Q: What does r2SCAN on HSE06 geometries give for interstitial Ti in diamond cubic Si [Fd-3m] (charge +1, spin 3/2, about Td symmetry, nucleus: Si with 4 Si at 2.36 Å, 8.06 Å from the atom with the most spin, mean of 24 alike)?
A: The N↑ − N↓ in the atom's Voronoi cell is 0.003 electrons.

Q: What does harmonic transition-state theory on r2SCAN+rVV10//rev-vdW-DF2 give for the reaction Mo(N(CH3)2)2(NH)* → Mo(N(CH3)2)2* + NH* on Mo/N-terminated β-Mo2N(001) (remark: the same calculation in rev-vdW-DF2 missed its lab check on barriers)?
A: The log10 k_fwd (s⁻¹) at 200 °C is -0.4, the log10 k_fwd (s⁻¹) at 300 °C is 2.1, the log10 k_fwd (s⁻¹) at 400 °C is 3.8 and the log10 of the reverse rate constant in s⁻¹ at 300 °C, per site at unit coverages is 1.5.